Crystal; Case; Method; Remark; Reaction energy for filling the oxygen vacancy with ½F₂ (charge state 0 → +1, Fermi level at the CBM, negative if favorable) [eV]; Reaction energy for filling the oxygen vacancy with ½F₂ (charge state +2 → +1, Fermi level at the CBM, negative if favorable) [eV]
F on O's site in amorphous InGaZnO4 (cooled at 3 K/ps); at an O site originally bonded to Ga at 1.84 Å, Ga at 1.86 Å, In at 2.20 Å; DFT-r2SCAN; "a learned potential made the glass; not checked against measurements; one site in one model"; -4.52; -5.74